{"formula": "Al in place of Zr paired with a vacancy of O at the 180° domain wall on (010) in polar orthorhombic (Pca21) ZrO2", "case": "with the tetragonal pattern kept and the polar layers in register, charge +1, defect at (0, 0, 0) and (0.25, -0.25, -0.25) of the non-polar parent's cell, 3-fold O site, one defect per 54 Å² of wall, wall moving with oxygen staying in its cation tetrahedron", "xc": "r²SCAN+rVV10", "remark": "not checked against measurements", "domain-wall motion barrier without the defect, for the same wall area [eV]": 0.096}
{"formula": "polar orthorhombic Pca2₁ HfO2 with La on an Hf site paired with a vacant O site at the 180° domain wall on (100)", "case": "with the tetragonal pattern reversed and the polar layers in register, charge +1, defect at (0, 0, 0) and (-0.25, -0.25, 0.25) of the non-polar parent's cell, 3-fold O site, one defect per 51 Å² of wall, wall moving with oxygen crossing the cation plane", "xc": "PBEsol on r²SCAN+rVV10 geometries", "remark": "not checked against measurements", "domain-wall motion barrier without the defect, for the same wall area [eV]": 0.103}
{"formula": "Mg in place of Hf at the 180° domain wall on (010) in polar orthorhombic (Pca21) HfO2", "case": "with the tetragonal pattern kept and the polar layers in register, charge -2, defect at (0, 0, 0) of the non-polar parent's cell, one defect per 53 Å² of wall, wall moving with oxygen staying in its cation tetrahedron", "xc": "PBEsol on r²SCAN+rVV10 geometries", "remark": "not checked against measurements", "domain-wall motion barrier without the defect, for the same wall area [eV]": 0.234}